Simulation summary

[hybrid DFT (HSE06)] BaIn2Sb [P4mm], neutral In-on-Ba antisite, 32-atom cell, from the pure elements (remark: doubtful: it includes the strain energy of another functional's geometry): E_form = 2.57 eV
[EAM (force field)] Co3PtNi3 [P63/m] (remark: without LO-TO splitting): ω_max(Γ) = 305 cm-1
[DFT-PBEsol] tetragonal HfNNb2 [P4/nmm, #129], (100) facet, 6.5 Å slab: density of states N(E) averaged over approximately EF ± 0.2 eV = 0.912 states/eV per atom
[LAK] Mo2Zr Laves phase, Nb-on-Zr substitution (Nb_Zr), site fraction 1/8 (remark: doubtful: it includes the strain energy of another functional's geometry): substitution energy E_sub = 0.46 eV